Computed values

According to r²SCAN+rVV10, a gallium dangling bond back-bonded to three nitrogen atoms near the interface of SiO₂ on polar GaN faces (0.7 Å into the GaN from interface 1, the Ga face, (0001), of GaN against SiO2, total charge 0, reaction: Ga• + H2 → Ga-H + H) (remark: one path at one site in one model; the released atom ends up bonded, not free; the reactants have a lower arrangement; not checked against measurements) has a ΔEIS vs. DB⁰ + H₂(g) of 0.38 eV.
At the r2SCAN meta-GGA level, HfO₂ (Pbcn, SG 60) with cerium at 6.25% of cation sites (polar-phase (001) in-plane lattice, ε∥ = -1%, this phase in its lowest-energy epitaxial orientation, single quasirandom Hf₃₀Ce₂O₆₄ supercell) (remark: not checked against measurements) shows a short lattice constant of the pseudocubic cell of 5.007 Å, an intermediate edge length of the pseudocubic cell of 5.216 Å and a pseudocubic long-axis length of 5.696 Å.